When gaseous MoF4(OH)⁻ (triplet, anion of: tetrafluoro(hydroxo)molybdenum) is calculated with r²SCAN-D4//ωB97X-D3(BJ) (remark: the singlet is spin-contaminated, so the true gap is probably about twice this), the electronic energy of the singlet relative to the triplet is 0.43 eV.
We ran PBE0-D3(BJ)/SMD//B3LYP-D4 on the aqueous cleavage of the Sn-O bond of Sn(OH)3-OIn(OH)2(H2O) (a cluster model of an oxide of In, Ga, Zn or Sn, such as IGZO or ITO) by HF (3 further explicit waters, etchant at 1 mol/L, a path on which the metal first binds the new group) (remark: this method missed its lab check; the change with temperature is unreliable; the metal has fewer neighbors than in many solids, so may react far more easily than its film; the metal may hold too few waters; ωB97M-V's barriers on metals are below measured ones; forms with a further bridge, which can be much lower, were left out) and found that its log10 of the Eyring rate per bond in s⁻¹ (80 °C, 1 mol/L of etchant) is 5.5.
We ran r²SCAN+rVV10 on B on the In site in InAs and found that its Bader charge of the B atom (defect charge 0) is 0.24 e.
We ran HSE06-D3(BJ)//r²SCAN+rVV10 on the reaction [C6H13S]* + HfCl4 → Cl* + [C6H13S]HfCl3 at a full inhibitor layer of hexanethiol (bound by HexSH + OH* → C6H13S* + H2O; 4.2 per nm²), less one molecule per cell, on a-HfO$_2$ with a surface OH coverage of 6.7 per nm² (1.19 nm² cell) (remark: not checked against measurements; a lower path may exist; from a constrained structure, not a true saddle; one patch of a glass that a learned potential made; the products lie above the transition state; the top may be a constrained point on the way into the layer) and found that its transition-state energy (relative to the separated reactants) is -0.72 eV.
We ran transition-state theory on ωB97M-V//r²SCAN+rVV10 on the reaction O-H* + MoO2Cl2 → O-MoO2Cl* + HCl (first ligand exchange) on hydroxylated bixbyite Y$_2$O$_3$(111) surface with a bridging OH density of 3.1 nm⁻² (1.94 nm² cell) (remark: r2SCAN+rVV10 missed its lab check on barriers; a higher saddle may lie on the way; a lower path may exist) and found that its log10 of the rate constant of crossing the barrier in s⁻¹ (from the adsorbed state, 100 °C) is -13.0, its log10 of the rate constant of crossing the barrier in s⁻¹ (from the adsorbed state, 200 °C) is -7.5, its log10 of the rate constant of crossing the barrier in s⁻¹ (from the adsorbed state, 300 °C) is -3.9 and its log10 of the rate constant of crossing the barrier in s⁻¹ (from the adsorbed state, 400 °C) is -1.3.
We ran r²SCAN+rVV10 on the reaction Zn* + 2 F* + CO(g) → Zn vacancy + ZnF2(CO)(g) at a top Zn atom (originally bonded to 4 F and 1 O) on F-terminated wurtzite ZnO(10$\bar{1}$0) with 11.9 F/nm² (1.34 nm² cell) (remark: not checked against measurements; the surface is metastable, as it has a lower form) and found that its overall reaction energy per atom removed is 2.49 eV.
We ran PBE0-D3(BJ)/SMD//B3LYP-D4 on the oxidative reaction of CH3C(O)OOH with the Si–Si linkage of the silicon model cluster SiHF$_2$–SiH$_3$ in aqueous medium (3 further explicit waters, etchant at 1 mol/L, multistep oxidation) (remark: this method missed its lab check) and found that its Gibbs energy of the reactant complex relative to the separated reactants (25 °C) is 25.5 kJ/mol, its Gibbs energy of the intermediate relative to the separated reactants (adduct, 25 °C) is 30.2 kJ/mol, its Gibbs energy of the second transition state relative to the separated reactants (2 Si-O bonds form, Si-Si breaks and O-O breaks, 25 °C) is 43.0 kJ/mol and its Gibbs energy of the product complex relative to the separated reactants (25 °C) is -502.8 kJ/mol.
We ran r²SCAN+rVV10//rev-vdW-DF2 on SiHOH(a) → SiOH(a) + H(a) on the Mo(110) facet (remark: not checked against measurements) and found that its reaction energy (each species adsorbed separately) is -0.42 eV.
We ran HSE06 (relaxed in HSE06) on N on O's site in amorphous In-Ga-Zn oxide (In:Ga:Zn = 2:1:3) (at an O site originally bonded to Ga at 1.78 Å, Zn at 1.88 Å, Zn at 1.97 Å) (remark: a learned potential made the glass; not checked against measurements, and a related check on crystals missed; one site in one model) and found that its effective correlation energy U is 0.31 eV.
When one N atom + pristine 1L-WS$_2$ (1H phase, no substrate) (at its deepest site) is calculated with HSE06-D3(BJ) on r²SCAN+rVV10 geometries (remark: a lower state that displaces an atom of the sheet isn't counted), the net spin moment is 1 μB and the calculated gap between the filled and empty levels at Γ (in a periodic sheet of 81 atoms) is 2.20 eV.
When MoOCl4 adsorbed on a full inhibitor layer of aniline (bound by aniline → C6H6N* + ½ H2; 2.0 per nm²) on bare W(110) (1.48 nm² cell) is calculated with optB88-vdW//r²SCAN+rVV10 (remark: not checked against measurements), the molecular adsorption energy (negative if bound) is -5.14 eV.
We ran PBE0-D3(BJ)//ωB97X-D3(BJ) on gaseous V(NMe2)2⁻ (quintet, anion of: bis(dimethylamido)vanadium) (remark: the triplet is spin-contaminated, so the true gap may differ much; a ground state's spin is unsure) and found that its electronic energy of the triplet relative to the quintet is 0.21 eV.
We ran DFT-LDA on Pca2₁ HfO$_2$ with 12.5% Gd on cation sites, compensated by vacancies on 3.12% of O sites (stress-free, one quasi-random Hf28Gd4O62 cell) (remark: not checked against measurements) and found that its mean optical permittivity is 5.03.
When the reaction Ir(hfac)* → Ir(CF3C(O)CC(CF3)O)* + H* on Ir(211) (hfac: hexafluoroacetylacetonate) is calculated with r²SCAN+rVV10//rev-vdW-DF2 (remark: the same calculation in rev-vdW-DF2 missed its lab check), the activation barrier from the adsorbed reactant is 0.72 eV.
When Co(CO)$_2$(a) → Co(CO)(a) + CO(a) on the cobalt (0001) surface is calculated with optB88-vdW//rev-vdW-DF2 (remark: this method puts whole depositions too far uphill), the reaction energy (each species adsorbed separately) is 0.18 eV.
We ran ωB97M-V//ωB97X-D3(BJ) on gaseous RhBr3 (name: rhodium tribromide) (remark: a ground state's spin is unsure) and found that its Rh 4d share of the orbital emptied by vertical ionization is 51 %, its Br 4p share of the orbital emptied by vertical ionization is 48 % and its root-mean-square radius of the orbital emptied by vertical ionization is 1.9 Å.
When the gas-phase dissociative electron attachment e⁻ + Sc(SiMe3)Cl2 → ScCl2 + SiMe3⁻ is calculated with B2GP-PLYP-D3(BJ)//ωB97X-D3(BJ) (remark: not checked against measurements), the thermochemical threshold energy at 0 K is 1.67 eV.
We ran DFT-LDA on perovskite BaTiO3 with 1 Ti for Ba and 1 Ba vacancy in 8 formula units (lowest arrangement found, stress-free, space group Pm, pseudocubic axes a ≤ b ≤ c) (remark: not checked against measurements; the cell is polar, so this may be a frozen ferroelectric's response; includes local shifts around the defects) and found that its ionic polarization from formal charges is 54.9 μC/cm².
We ran r²SCAN+rVV10 with PBEsol's Born charges and ε∞ on perovskite SrTiO$_3$ with 1 Ti replaced by Hf in a supercell of 4 formula units ((111) film at 0% biaxial strain, space group P1, pseudocubic axes a ≤ b ≤ c, single domain at 0 K and fixed strain) (remark: this method missed its lab check; for one orientation of the dopants; the cell is polar, so this may be a frozen ferroelectric's response; omits the quantum motion that keeps real SrTiO3 non-polar) and found that its mean static permittivity is 119, its static permittivity normal to the film is 104, its static permittivity along a is 144, its static permittivity along b is 163 and its static permittivity along c is 50.5.
We ran r²SCAN+rVV10 on a freestanding (110)-oriented Hf$_{0.5}$Zr$_{0.5}$O$_2$ thin film 4 cation layers thick, cut from the ferroelectric orthorhombic Pca2_1 phase (polar axis c, Hf and Zr in alternate planes, bare) (remark: not checked against measurements) and found that its mean cation Bader charge in cation layer 1 (counted from the surface, mean of both faces) is 2.58 e and its mean cation Bader charge in cation layer 2 (counted from the surface, mean of both faces) is 2.65 e.
We ran PBEsol + Landauer transport on Ta at the (11-23)[1-100] symmetric tilt grain boundary in hcp Ru (substituting for Ru, 3.63 solute atoms per nm²) (remark: the same calculation in r2SCAN missed its lab check on pure metals' clean boundaries; may not be converged) and found that its specific resistance added to the clean boundary's is 0.037 fΩ m², its specific resistance is 0.685 fΩ m², its mean electron reflection probability is 54.2 % and its Landauer conductance per area is 0.7922 ×10¹⁵ S/m².
When the first transition state in the aqueous cleavage of the Si-Si bond of SiH2(SiH3)-SiH3 (a cluster model of silicon) by HO2⁻ (keeping its O-O bond) (3 further explicit waters, etchant at 1 mol/L, associative path; at this point: Si-O forms) is calculated with B3LYP-D4/C-PCM, the Si-Si distance (bond to the leaving group) is 2.342 Å, the magnitude of the imaginary frequency is 89 cm-1, the Si-O distance (forming bond) is 2.347 Å and the angle between the forming bond and the bond to the leaving group is 86 degrees.
When an isolated pair of neutral H and Ir atoms (lowest electronic state found, head-on collision, by centre-of-mass energy) is calculated with scalar-relativistic MP2 (remark: not checked against measurements; lacks spin-orbit coupling, which matters here), the distance of closest approach (at 1 eV) is 1.092 Å, the distance of closest approach (at 3 eV) is 1.034 Å, the distance of closest approach (at 10 eV) is 0.909 Å, the distance of closest approach (at 30 eV) is 0.743 Å and the distance of closest approach (at 100 eV) is 0.543 Å.
We ran ωB97M-V//ωB97X-D3(BJ) on the gas-phase dissociation CF2=CFCH=CH2 → CF2CFCHCH + H (parent molecule: 1,1,2-trifluoro-1,3-butadiene) (remark: not checked against measurements) and found that its bond dissociation energy at 0 K is 4.83 eV.
We ran ωB97M(2)//PBE0-D3(BJ) on the gas-phase reaction PtI2 → PtI + I (remark: not checked against measurements; spin-orbit coupling is treated only roughly; the program warned about an electronic state) and found that its reaction enthalpy at 298 K is 237.0 kJ/mol.
We ran r²SCAN+rVV10 on the reaction O-H* + HfCp2Me2 → O-Hf(C5H5)Me2* + CpH (HfCp2Me2 = bis(cyclopentadienyl)dimethylhafnium) on amorphous SiO2 with 4.1 OH per nm² (1.45 nm² cell) (remark: not checked against measurements; one patch of a glass that a learned potential made; the slab has a lower form) and found that its reaction energy (from the separated reactants to the adsorbed products) is -0.91 eV, its reaction energy (from the separated reactants to the separated products) is -0.49 eV and its desorption energy of the gaseous product is 0.42 eV.
When the gas-phase reaction LaI3 + H2O → LaI2(OH) + HI is calculated with ωB97M-V//PBE0-D3(BJ) (remark: not checked against measurements), the reaction enthalpy at 298 K is 22.8 kJ/mol, the Gibbs energy of reaction at 298 K and 1 bar is 18 kJ/mol, the Gibbs energy of reaction at 500 K and 1 bar is 14 kJ/mol and the Gibbs energy of reaction at 700 K and 1 bar is 9 kJ/mol.
When gaseous P2H4 (name: diphosphane) is calculated with ωB97X-D3(BJ), the Hirshfeld charge on each PH2 group is 0.00 e.
When GaN (wurtzite), Mg content 25% and Si content 25% of cation sites (stress-free, one quasi-random Ga24Mg12Si12N48 cell) is calculated with DFT-LDA (remark: the same calculation in r2SCAN+rVV10 missed its lab check), the optical permittivity perpendicular to c is 5.13 and the optical permittivity along c is 5.29.
When the reaction SiH2(g) → SiH2* (addition to dangling bonds; one Si atom bonds to the bare site) at a bare Si atom at a step's edge on otherwise hydrogen-terminated 4H-SiC(000$\bar{1}$) surface with steps one bilayer high (a neighbouring Si bears H, 2.62 nm² cell) is calculated with r²SCAN+rVV10 (remark: not checked against measurements; a structure isn't fully relaxed), the reaction energy (from the separated reactants to the product) is -2.74 eV.
When a short-circuited metal-insulator-metal stack (metal: Mo(110), insulator: wurtzite Al$_{0.67}$Sc$_{0.33}$N(0001)) (8 cation planes thick, ordered alloy with zigzag chains of the rarer cation, bcc Mo strained to fit the film, abrupt single-domain model, with 2/3 N added for each outermost cation at its top interface, polarized away from the top interface) is calculated with r²SCAN+rVV10 (remark: the same calculation in HSE06 missed its lab check; an electrode reconstructed), the electron barrier (interface that the polarization points away from) is 1.78 eV, the electron barrier (interface that the polarization points toward) is 1.37 eV, the hole barrier (interface that the polarization points away from) is 1.44 eV and the hole barrier (interface that the polarization points toward) is 1.85 eV.
When wurtzite Al0.75Sc0.25N with Zr on 6.25% of the cation sites and compensating vacancies on 2.08% of the cation sites (stress-free, one quasi-random Al32Sc12Zr3N48 cell, single domain) is calculated with r²SCAN (remark: not checked against measurements), the elastic constant C11 is 302 GPa, the elastic constant C12 is 150 GPa, the elastic constant C13 is 124 GPa, the elastic constant C33 is 219 GPa and the elastic constant C44 is 105 GPa.